Simulation summary

crystal  symmetry  case  functional  remark  result
an adlayer of atomic F on Rh(111)  -  1.01 nm² cell  rev-vdW-DF2  -  work function Φ at 7.9 nm⁻² 7.49 eV; average Bader charge per adsorbate at a coverage of 7.9 nm⁻² -0.54 e; work function Φ at 9.9 nm⁻² 7.80 eV; average Bader charge per adsorbate at a coverage of 9.9 nm⁻² -0.53 e; work function Φ at 11.9 nm⁻² 8.14 eV; average Bader charge per adsorbate at a coverage of 11.9 nm⁻² -0.52 e
fully strained (unrelaxed in-plane) epitaxial Os layer on Rh(110)  -  2 atomic layers  r2SCAN+rVV10  the slab's magnetism may be an artefact  surface work function 4.81 eV; d$_{min}$(first layer–Rh_sub) 2.74 Å; QTAIM (Bader) charge per atom of the first layer 0.07 e; size of the outermost atomic layer's Hirshfeld spin moment, per atom 0.01 Bohr magnetons; E$_d$ − E$_F$ of the surface layer -1.70 eV
C-covered CoSi$_2$(110) surface with Co/Si termination (atomic C adlayer)  -  simulation cell of 1.21 nm² in the surface plane  rev-vdW-DF2  -  work function Φ at 0.8 nm⁻² 5.12 eV; average Bader charge per adsorbate at a coverage of 0.8 nm⁻² -1.97 e; work function Φ at 2.5 nm⁻² 5.17 eV; average Bader charge per adsorbate at a coverage of 2.5 nm⁻² -1.98 e
MnP-type RhSi(011) (axes b < a < c), Si-terminated, with an atomic P adlayer  -  simulation cell of 1.58 nm² in the surface plane  rev-vdW-DF2  at best metastable in rev-vdW-DF2; lies above a mixture of thinner and denser layers in rev-vdW-DF2  work function Φ at 15.8 nm⁻² 4.79 eV; average Bader charge per adsorbate at a coverage of 15.8 nm⁻² -0.11 e
I adlayer on IrSi(011) with Si termination, indexed with b < a < c  -  simulation cell of 1.57 nm² in the surface plane  rev-vdW-DF2  -  work function Φ at 0.6 nm⁻² 5.13 eV; average Bader charge per adsorbate at a coverage of 0.6 nm⁻² -0.47 e; work function Φ at 2.5 nm⁻² 5.26 eV; average Bader charge per adsorbate at a coverage of 2.5 nm⁻² -0.36 e; work function Φ at 3.8 nm⁻² 5.22 eV; average Bader charge per adsorbate at a coverage of 3.8 nm⁻² -0.32 e
coherent epitaxial Au layer on a one-monolayer-thick WSe$_2$ sheet  -  1 atomic layer  r2SCAN+rVV10  -  surface work function 5.99 eV; d$_{min}$(first layer–Se_sub) 2.81 Å; QTAIM (Bader) charge per atom of the first layer -0.03 e; size of the outermost atomic layer's Hirshfeld spin moment, per atom 0.00 Bohr magnetons; E$_d$ − E$_F$ of the surface layer -2.42 eV
an adlayer of atomic Al on W(110)  -  1.14 nm² cell  rev-vdW-DF2  lies above a mixture of thinner and denser layers in rev-vdW-DF2  work function Φ at 3.5 nm⁻² 4.64 eV; average Bader charge per adsorbate at a coverage of 3.5 nm⁻² 0.52 e; work function Φ at 5.3 nm⁻² 4.58 eV; average Bader charge per adsorbate at a coverage of 5.3 nm⁻² 0.46 e; work function Φ at 7.0 nm⁻² 4.58 eV; average Bader charge per adsorbate at a coverage of 7.0 nm⁻² 0.42 e
NiSi  #62  freestanding (010) thin film (t = 1.17 nm), slab of 7 atomic layers, ordered O adlayer (3.5 atoms/nm²) on the top surface  r²SCAN  this method missed its lab check on elements' work functions  average work function of the top and bottom surfaces 4.93 eV
Al  #225  freestanding (111) thin film (t = 0.92 nm), 4 ML thick  PBEsol on rescaled r2SCAN geometries  this method missed its lab check on elements' work functions  Φ 4.11 eV
Nb  Im-3m  free-standing 0.83 nm diameter [110] nanowire, 14 atoms per repeat  r²SCAN  this method missed its lab check on elements' work functions; magnetic here, unlike the bulk, perhaps spuriously  Φ 3.42 eV
NiAl  Pm-3m  free-standing 1.82 nm thick (110) film, 9 atomic layers, with 8.6 F atoms/nm² adsorbed in an ordered layer on the top face  PBEsol on rescaled r2SCAN geometries  this method missed its lab check on elements' work functions  average work function of the top and bottom surfaces 5.02 eV
an adlayer of CHC on Mo/Si-terminated tetragonal MoSi2(110)  -  1.25 nm² cell  rev-vdW-DF2  -  work function Φ at 0.8 nm⁻² 4.44 eV; average Bader charge per adsorbate at a coverage of 0.8 nm⁻² -1.71 e; work function Φ at 3.2 nm⁻² 4.24 eV; average Bader charge per adsorbate at a coverage of 3.2 nm⁻² -1.58 e
Cu  #225  freestanding (100) thin film (t = 0.72 nm), slab of 4 atomic layers, ordered N adlayer (7.8 atoms/nm²) on the top surface  r²SCAN  this method missed its lab check on elements' work functions; the adsorbed layer is unstable against desorbing as molecules  average work function of the top and bottom surfaces 4.57 eV
an adlayer of TaCp on Al-terminated Al3Ta(110)  -  1.4 nm² cell  rev-vdW-DF2  -  work function Φ at 0.7 nm⁻² 3.87 eV; average Bader charge per adsorbate at a coverage of 0.7 nm⁻² -0.41 e; work function Φ at 1.4 nm⁻² 3.67 eV; average Bader charge per adsorbate at a coverage of 1.4 nm⁻² -0.16 e; work function Φ at 2.9 nm⁻² 3.61 eV; average Bader charge per adsorbate at a coverage of 2.9 nm⁻² -0.24 e
CoAl  Pm-3m  free-standing 0.71 nm thick (100) film, 5 atomic layers, both faces Al-terminated  RPBE on rescaled PBEsol geometries  this method missed its lab check on elements' work functions  Φ 3.46 eV
single niobium atom on free-standing graphene with a divacancy whose 4 rim carbons each carry one H  -  adatom at its adsorption site, supercell with 74 sheet atoms  r2SCAN+rVV10  -  φ on the metal-atom side 4.12 eV
overlayer of F atoms on C49-TiSi$_2$(021) (Si termination, a < c < b)  -  simulation cell of 1.36 nm² in the surface plane  rev-vdW-DF2  the surface itself rearranges; may be far too high, as forms that rebuild the surface were set aside  work function Φ at 13.3 nm⁻² 5.95 eV; average Bader charge per adsorbate at a coverage of 13.3 nm⁻² -0.84 e; work function Φ at 18.4 nm⁻² 6.48 eV; average Bader charge per adsorbate at a coverage of 18.4 nm⁻² -0.84 e
Me-amd/Al$_3$Sc(111) (Al/Sc-terminated)  -  2.03 nm² cell, Me-amd: N,N'-dimethylacetamidinate  rev-vdW-DF2  -  work function Φ at 2.0 nm⁻² 3.23 eV; average Bader charge per adsorbate at a coverage of 2.0 nm⁻² -1.92 e; work function Φ at 2.5 nm⁻² 2.73 eV; average Bader charge per adsorbate at a coverage of 2.5 nm⁻² -1.49 e; work function Φ at 3.0 nm⁻² 2.54 eV; average Bader charge per adsorbate at a coverage of 3.0 nm⁻² -1.38 e
an adlayer of Al(CH3) on Ni(111)  -  0.85 nm² cell  rev-vdW-DF2  at best metastable in rev-vdW-DF2; lies above a mixture of thinner and denser layers in rev-vdW-DF2  work function Φ at 11.8 nm⁻² 3.92 eV; average Bader charge per adsorbate at a coverage of 11.8 nm⁻² 1.01 e
Mo  #229  freestanding (110) thin film (t = 0.67 nm), slab of 3 atomic layers, ordered N adlayer (7.1 atoms/nm²) on the top surface  r²SCAN  this method missed its lab check on elements' work functions  average work function of the top and bottom surfaces 5.09 eV
adsorbed layer of I atoms on Al-terminated Al$_3$Ti(110)  -  simulation cell of 1.4 nm² in the surface plane  rev-vdW-DF2  the surface itself rearranges  work function Φ at 8.6 nm⁻² 5.08 eV; average Bader charge per adsorbate at a coverage of 8.6 nm⁻² -0.63 e
Br adsorbed on clean Au(100), coverage 17.8 nm⁻²  -  lateral cell area of 1.34 nm²  r2SCAN+rVV10  a rebuilt layer, which a real surface needn't reach; this method missed its lab check on level shifts  electron work function 6.38 eV; work function shift with respect to the unmodified surface 1.26 eV
adsorbed layer of Br atoms on Si-terminated TaSi$_2$(10$\bar{1}$2)  -  simulation cell of 1.53 nm² in the surface plane  rev-vdW-DF2  the surface itself rearranges  work function Φ at 7.9 nm⁻² 5.26 eV; average Bader charge per adsorbate at a coverage of 7.9 nm⁻² -0.55 e; work function Φ at 9.2 nm⁻² 5.21 eV; average Bader charge per adsorbate at a coverage of 9.2 nm⁻² -0.55 e
N(CH$_3$)$_2$ adlayer on the Al-terminated RuAl(100) surface  -  simulation cell of 1.07 nm² in the surface plane  rev-vdW-DF2  -  work function Φ at 0.9 nm⁻² 3.17 eV; average Bader charge per adsorbate at a coverage of 0.9 nm⁻² -0.92 e; work function Φ at 1.9 nm⁻² 3.01 eV; average Bader charge per adsorbate at a coverage of 1.9 nm⁻² -0.93 e; work function Φ at 2.8 nm⁻² 2.89 eV; average Bader charge per adsorbate at a coverage of 2.8 nm⁻² -0.93 e
TaAs  #109  isolated [100] wire in vacuum, 0.8 nm in diameter,, Ta$_5$As$_5$ per period, 10 atoms in total  r²SCAN  this method missed its lab check on elements' work functions  Φ 4.05 eV
Ir(111) slab with a CO adsorbate layer  -  simulation cell of 1.03 nm² in the surface plane  rev-vdW-DF2  at best metastable in rev-vdW-DF2; a forced packing, past saturation  work function Φ at 18.4 nm⁻² 6.74 eV; average Bader charge per adsorbate at a coverage of 18.4 nm⁻² -0.14 e
adlayer of dmbd on Ru(10-15)  -  1.35 nm² cell, dmbd: 2,3-dimethylbutadiene  rev-vdW-DF2  a forced packing, past saturation  work function Φ at 3.7 nm⁻² 3.35 eV; average Bader charge per adsorbate at a coverage of 3.7 nm⁻² -0.49 e
initially bare TiN(111), ending in Ti, after replacing 6.5 N per nm² by 3 Cl each  -  lateral cell area of 0.93 nm²  RPBE//r2SCAN+rVV10  a rebuilt layer, which a real surface needn't reach; its electronic state is in doubt; r2SCAN+rVV10's magnetism here may be an artefact; the slab may be too thin  electron work function 4.72 eV; work function shift with respect to the unmodified surface 0.37 eV
VSi2  P6222  free-standing 0.84 nm thick (0001) film, 4 atomic layers  r²SCAN  this method missed its lab check on elements' work functions; magnetic here, unlike the bulk, perhaps spuriously  Φ 4.04 eV
initially bare cubic TaN(100), after adsorbing 10.4 O per nm²  -  0.77 nm² cell  rev-vdW-DF2//r2SCAN+rVV10  a rebuilt layer, which a real surface needn't reach; r2SCAN+rVV10's magnetism here may be an artefact; the slab may be too thin; the starting surface has a lower form  electron work function 5.30 eV; work function shift with respect to the unmodified surface 1.79 eV
an adlayer of CH3C on Al/Ir-terminated IrAl(110)  -  1.02 nm² cell  rev-vdW-DF2  -  work function Φ at 9.8 nm⁻² 3.60 eV; average Bader charge per adsorbate at a coverage of 9.8 nm⁻² -0.78 e
fully strained (unrelaxed in-plane) epitaxial V layer on Ta(100)  -  3 atomic layers  r2SCAN+rVV10  -  surface work function 3.73 eV; d$_{min}$(first layer–Ta_sub) 2.76 Å; QTAIM (Bader) charge per atom of the first layer 0.29 e; size of the outermost atomic layer's Hirshfeld spin moment, per atom 2.21 Bohr magnetons; E$_d$ − E$_F$ of the surface layer 0.97 eV